When a surface Al atom (bonded to 3 O, and to O of the adsorbate; 0.5 Å above the adsorbate-free surface's top heavy atom) beside intact adsorbed CF3COOH on bare alpha-Al₂O₃ (0001) (coverage 0.73 per nm²) is calculated with r2SCAN ΔSCF on r2SCAN+rVV10 geometries (remark: its lab check passed, but had no case like this; its calibration, in a metal, may not carry over; at best metastable, as a reacted form is lower; a bond of the surface opens), the Al 2p3/2 BE (vs. E_vac of the adsorbate-free surface, one-point calibration to experiment) is 78.69 eV.